Computed values

- RbZnBP$_2$O$_8$ [#2]: r²SCAN EFG V$_{zz}$ (Rb) 3.07 ×10²¹ V/m², Rb-site field-gradient asymmetry parameter 0.49, magnitude of the Rb quadrupole coupling constant 9.92 MHz, max. NQR freq. (Rb) 5.16 MHz, EFG V$_{zz}$ (Zn) -1.29 ×10²¹ V/m², Zn-site field-gradient asymmetry parameter 0.68
- CaCoGa$_4$ [#51]: r²SCAN EFG V$_{zz}$ (Ca) 1.80 ×10²¹ V/m², Ca-site field-gradient asymmetry parameter 0.97, magnitude of the Ca quadrupole coupling constant 1.77 MHz, max. NQR freq. (Ca) 0.341 MHz
- Ti$_4$NbRu$_3$ [#47]: r²SCAN EFG V$_{zz}$ (Nb) -3.22 ×10²¹ V/m², Nb-site field-gradient asymmetry parameter 0.10, magnitude of the Nb quadrupole coupling constant 24.9 MHz, max. NQR freq. (Nb) 4.14 MHz
- trigonal RbK2GdAs2O8 [P-3m1]: r²SCAN EFG V$_{zz}$ (Rb) -1.05 ×10²¹ V/m², Rb-site field-gradient asymmetry parameter 0.00, magnitude of the Rb quadrupole coupling constant 3.38 MHz, max. NQR freq. (Rb) 1.69 MHz, EFG V$_{zz}$ (K) -0.67 ×10²¹ V/m², K-site field-gradient asymmetry parameter 0.00
- Fe2Pd3Pt [Cmmm]: r²SCAN EFG V$_{zz}$ (Fe) 4.73 ×10²¹ V/m², Fe-site field-gradient asymmetry parameter 0.19
- MgCu2-type ZrV$_2$: r²SCAN EFG V$_{zz}$ (Zr) 0.77 ×10²¹ V/m², Zr-site field-gradient asymmetry parameter 0.00, magnitude of the Zr quadrupole coupling constant 3.26 MHz, max. NQR freq. (Zr) 0.978 MHz, EFG V$_{zz}$ (V) 1.32 ×10²¹ V/m², V-site field-gradient asymmetry parameter 0.21
- In$_2$SnI$_8$ [#12]: r2SCAN+rVV10 EFG V$_{zz}$ (In) -5.13 ×10²¹ V/m², In-site field-gradient asymmetry parameter 0.64, magnitude of the In quadrupole coupling constant 95.8 MHz, max. NQR freq. (In) 15.4 MHz, EFG V$_{zz}$ (Sn) 2.23 ×10²¹ V/m², Sn-site field-gradient asymmetry parameter 0.75
- Y4As2PSe [P2/m]: r²SCAN EFG V$_{zz}$ (P) 0.42 ×10²¹ V/m², P-site field-gradient asymmetry parameter 0.98, EFG V$_{zz}$ (Se) -1.45 ×10²¹ V/m², Se-site field-gradient asymmetry parameter 0.65
- NiPNO$_5$ [#31]: r2SCAN+U+rVV10 EFG V$_{zz}$ (Ni) -9.99 ×10²¹ V/m², Ni-site field-gradient asymmetry parameter 0.26, magnitude of the Ni quadrupole coupling constant 39.1 MHz, max. NQR freq. (Ni) 19.8 MHz, EFG V$_{zz}$ (P) 3.90 ×10²¹ V/m², P-site field-gradient asymmetry parameter 0.12
- V2MnAl [Immm]: r²SCAN EFG V$_{zz}$ (V) -1.46 ×10²¹ V/m², V-site field-gradient asymmetry parameter 0.93, magnitude of the V quadrupole coupling constant 1.84 MHz, max. NQR freq. (V) 0.358 MHz, EFG V$_{zz}$ (Mn) -3.74 ×10²¹ V/m², Mn-site field-gradient asymmetry parameter 0.31
- Ra$_3$CoO$_5$ [#140]: r2SCAN+U EFG V$_{zz}$ (Co) -2.21 ×10²¹ V/m², Co-site field-gradient asymmetry parameter 0.00, magnitude of the Co quadrupole coupling constant 22.4 MHz, max. NQR freq. (Co) 4.81 MHz
- NiAsSe [#198]: r²SCAN EFG V$_{zz}$ (Ni) -1.67 ×10²¹ V/m², Ni-site field-gradient asymmetry parameter 0.00, magnitude of the Ni quadrupole coupling constant 6.55 MHz, max. NQR freq. (Ni) 3.27 MHz, EFG V$_{zz}$ (As) 18.9 ×10²¹ V/m², As-site field-gradient asymmetry parameter 0.00